First-principles data

When Mg4ZnO5 [Immm] is calculated with WC, the electron band mass is 0.31 m₀.
When BeKP [#194] is calculated with r2SCAN, the electron band mass is 0.44 m₀.
We ran TASK on ordered Na0.25Li0.75HSe [#5] and found that its electron band mass is 0.52 m₀.
We ran PBEsol on ordered Ba0.25Sr0.5Ca0.25Se0.75S0.25 [#6] (remark: doubtful) and found that its electron band mass is 0.39 m₀.
When K2CaZnF6 [Fm-3m] is calculated with HSE06, the electron band mass is 0.53 m₀.
We ran TASK on CdHgZn2Te4 [P3m1] and found that its electron band mass is 0.10 m₀.
When Ca2TiO4 [Pbam] is calculated with r2SCAN (remark: doubtful), the electron band mass is 2.01 m₀.
When InPdZrLi [#216] is calculated with TASK, the electron band mass is 0.84 m₀.
When Cd6SSeTe4 [#156] is calculated with r2SCAN, the electron band mass is 0.11 m₀.
We ran r2SCAN on InSc2YN4 [#160] and found that its electron band mass is 0.44 m₀.
When Hf2BiKO6 [#99] is calculated with SOGGA11, the electron band mass is 1.39 m₀.
When TlInMo2O8 [P-3m1] is calculated with rev-vdW-DF2+U (remark: doubtful), the electron band mass is 3.66 m₀.
We ran r2SCAN on AlInO3 [#11] and found that its electron band mass is 0.34 m₀.
When MgMnIn2F6 [#225] is calculated with PBEsol, the electron band mass is 0.40 m₀.
When AlGa2NP2 [#44] is calculated with r2SCAN, the electron band mass is 0.15 m₀.
When PNSe [#24] is calculated with r2SCAN (remark: doubtful), the electron band mass is 0.60 m₀.
We ran PBEsol on AlInTe3 [#9] and found that its electron band mass is 0.25 m₀.
When ZnBe3S2Se2 [#160] is calculated with mBJ, the electron band mass is 0.42 m₀.
When half-Heusler IrTaGe is calculated with PBEsol, the electron band mass is 0.26 m₀.
When KAuICl [R3m] is calculated with PBEsol, the electron band mass is 0.58 m₀.
When Al2Na2PoTe3 [#42] is calculated with PBEsol, the electron band mass is 0.27 m₀.
When ordered K0.5Na1.5Te [#115] is calculated with HLE16, the electron band mass is 0.36 m₀.
We ran r2SCAN on ordered Rb0.8K0.2H [#166] (remark: doubtful) and found that its electron band mass is 0.50 m₀.
When AuN2Te [#2] is calculated with optB88-vdW, the electron band mass is 0.85 m₀.